{"formula": "silicon vacancy near the interface of SiO₂ with the two polar faces of 4H-SiC in model 3", "case": "5.8 Å into 4H-SiC from interface 1 (Si face, (0001), 4H-SiC/SiO₂), site bonded to 4 C", "xc": "r²SCAN", "remark": "one site in one model; the same calculation in HSE06 missed its lab check", "effective correlation energy U (charge -2) [eV]": 0.45, "effective correlation energy U (charge -3) [eV]": 0.47}
{"formula": "nitrogen on the oxygen site near the SiO₂/Si₃N₄ interface", "case": "within a-SiO₂, 1.4 Å beyond interface 2, first shell of 2 Si", "xc": "HISS", "remark": "one site in one model; the same calculation in HSE06 missed its lab check", "effective correlation energy U (charge 0) [eV]": 1.27}